Calculations on the reaction O-H* + MoO2Cl2 → O-MoO2Cl* + HCl at a full inhibitor layer of butyltrihydroxysilane (bound by Si(nBu)(OH)3 + H* → SiC4H11O2* + H2O; 2.8 per nm²) on a-SiO<sub>2</sub> (4.1 OH/nm²) (surface cell area 1.45 nm²) with r2SCAN+rVV10 (remark: an unconfirmed saddle; one patch of a glass that a learned potential made; the slab has a lower form) yield a Bader charge of the reacting O atom at the transition state of -1.44 e, a Bader charge of the reacting H atom at the transition state of 0.50 e, a Bader charge of the reacting Mo atom at the transition state of 2.59 e and a Bader charge of the reacting Cl atom at the transition state of -0.53 e. With r2SCAN+rVV10, we obtain for the reaction O-H* + Hf(NMe2)4 → O-Hf(NMe2)3* + HNMe2 (Hf(NMe2)4 = tetrakis(dimethylamido)hafnium) at a full inhibitor layer of hexafluoroacetylacetone (enol) (bound by Hhfac + OH* → C5HO2F6* + H2O; 2.5 per nm²) on a-HfO<sub>2</sub> (6.7 OH/nm²) (surface cell area 1.19 nm²) (remark: a surface atom is drawn up, over an unknown barrier; an unconfirmed saddle; one patch of a glass that a learned potential made) a Bader charge of the reacting O atom at the transition state of -1.30 e, a Bader charge of the reacting H atom at the transition state of 0.56 e, a Bader charge of the reacting Hf atom at the transition state of 2.44 e and a Bader charge of the reacting N atom at the transition state of -1.25 e. Calculations on the reaction O-H* + WF6 → O-WF5* + HF at a full inhibitor layer of acetic acid (bound by AcOH + OH* → C2H3O2* + H2O; 5.4 per nm²), less one molecule per cell, on a-Al<sub>2</sub>O<sub>3</sub> (7.2 OH/nm²) (surface cell area 1.11 nm²) with r2SCAN+rVV10 (remark: one patch of a glass that a learned potential made; the reference layer relaxed to a lower form; the slab has a lower form) yield a Bader charge of the reacting O atom at the transition state of -1.46 e, a Bader charge of the reacting H atom at the transition state of 0.68 e, a Bader charge of the reacting W atom at the transition state of 3.40 e and a Bader charge of the reacting F atom at the transition state of -0.73 e. Calculations on the reaction Ru(tmm)(CO)3 → Ru(tmm)(CO)2* + CO (Ru(tmm)(CO)3 = tricarbonyl(trimethylenemethane)ruthenium) at a full inhibitor layer of acetic acid (bound by AcOH + OH* → C2H3O2* + H2O; 4.1 per nm²) on a-TiO<sub>2</sub> (4.1 OH/nm²) (surface cell area 1.46 nm²) with r2SCAN+rVV10 (remark: an unconfirmed saddle; one patch of a glass that a learned potential made) yield a Bader charge of the reacting O atom at the transition state of -1.04 e, a Bader charge of the reacting Ru atom at the transition state of 0.88 e and a Bader charge of the reacting C atom at the transition state of 1.17 e. Calculations on the reaction Ru(tmm)(CO)3 → Ru(tmm)(CO)2* + CO (Ru(tmm)(CO)3 = tricarbonyl(trimethylenemethane)ruthenium) at a full inhibitor layer of trimethoxy(propyl)silane (bound by Si(nPr)(OMe)3 + H* → SiC5H13O2* + CH4O; 2.3 per nm²), less one molecule per cell, on hydroxylated monoclinic ZrO2(-111), with 4.5 bridging OH per nm² (1.33 nm² cell) with r2SCAN+rVV10 yield a Bader charge of the reacting O atom at the transition state of -1.24 e, a Bader charge of the reacting Ru atom at the transition state of 0.86 e and a Bader charge of the reacting C atom at the transition state of 1.18 e. With r2SCAN+rVV10, we obtain for the reaction [C5H6O2]H* + Hf(NEtMe)4 → [C5H6O2]Hf(NEtMe)3* + HNEtMe (Hf(NEtMe)4 = tetrakis(ethylmethylamido)hafnium) at a full inhibitor layer of acetylacetone (enol) (bound by Hacac → C5H7O2* + ½ H2; 2.5 per nm²), less one molecule per cell, on bare Ru(0001) (1.57 nm² cell) a Bader charge of the reacting O atom at the transition state of -1.18 e, a Bader charge of the reacting H atom at the transition state of 0.59 e, a Bader charge of the reacting Hf atom at the transition state of 2.39 e and a Bader charge of the reacting N atom at the transition state of -1.26 e. With r2SCAN+rVV10, we obtain for the reaction O-H* + MoOF4 → O-MoOF3* + HF on Cu native-oxide surrogate, Cu<sub>2</sub>O(100) with 5.6 bridging OH per square nanometer (surface cell area 1.43 nm²) a Bader charge of the reacting O atom at the transition state of -1.20 e, a Bader charge of the reacting H atom at the transition state of 0.71 e, a Bader charge of the reacting Mo atom at the transition state of 2.61 e and a Bader charge of the reacting F atom at the transition state of -0.77 e. Calculations on the reaction MoO2Cl2 → MoOCl2* + O* at a full inhibitor layer of hexafluoroacetylacetone (enol) (bound by Hhfac → C5HO2F6* + ½ H2; 2.6 per nm²) on Mo(110) (clean surface) (surface cell area 1.54 nm²) with r2SCAN+rVV10 (remark: other bonds change too; the inhibitors move aside, over an unknown barrier) yield a Bader charge of the reacting O atom at the transition state of -1.12 e. With r2SCAN+rVV10, we obtain for the reaction Ru(dmbd)(CO)3 → Ru(dmbd)(CO)2* + CO (Ru(dmbd)(CO)3 = tricarbonyl(2,3-dimethylbutadiene)ruthenium) on amorphous WO<sub>3</sub> with 4.1 OH/nm² (model of the native oxide on W) (surface cell area 1.46 nm²) (remark: one patch of a glass that a learned potential made) a Bader charge of the reacting O atom at the transition state of -0.95 e, a Bader charge of the reacting Ru atom at the transition state of 0.89 e and a Bader charge of the reacting C atom at the transition state of 1.12 e. With r2SCAN+rVV10, we obtain for the reaction [C5H7O2]* + RuCpEt(CO)2 → [C5H7O2]Ru(C5H5)Et(CO)* + CO (RuCpEt(CO)2 = dicarbonyl(cyclopentadienyl)(ethyl)ruthenium) at a full inhibitor layer of acetylacetone (enol) (bound by Hacac + NH2* → C5H7O2* + NH3; 3.4 per nm²) on non-crystalline Si<sub>3</sub>N<sub>4</sub> with 4.3 surface NH<sub>2</sub> and 4.3 surface NH per square nanometer (surface cell area 1.16 nm²) (remark: an unconfirmed saddle; one patch of a glass that a learned potential made; the slab has a lower form) a Bader charge of the reacting O atom at the transition state of -1.17 e, a Bader charge of the reacting Ru atom at the transition state of 0.93 e and a Bader charge of the reacting C atom at the transition state of 0.99 e.